beta-cristobalite silicon(IV) oxide (I-42d, no. 122), (1 1 0) face, d_slab = 5.3 Å by DFT-PBE => ionisation energy 7.58 eV [experimental value: SiO2 (amorphous): ionisation energy 9.4 eV]
ZrSn2S6, free-standing 2D crystal by HSE03 => ionisation energy 7.17 eV
Al2BAs3 (P3m1, no. 156), (11-20) face, d_slab = 5.8 Å by DFT-PBE => ionisation energy 4.57 eV
SnPtSe4 (C2/m, no. 12), free-standing 2D crystal, 1-layer-thick film by r2SCAN+D3(BJ)-ATM => ionisation energy 5.75 eV
Mg2ZnO3 (Immm), (001) surface, 4.5 Å film by DFT-PBE => ionisation energy 3.91 eV
GaBP2 (R3m), (11-20) surface, 7.0 Å film by HSE06@PBE => ionisation energy 5.77 eV
rock-salt strontium monoxide (Fm-3m, no. 225), (1 1 0) face, d_slab = 3.6 Å by hybrid DFT (HSE06) => ionisation energy 4.04 eV
wurtzite magnesium telluride (P6_3mc, no. 186), (10-10) face, d_slab = 11.9 Å by DFT (r2SCAN) => ionisation energy 6.07 eV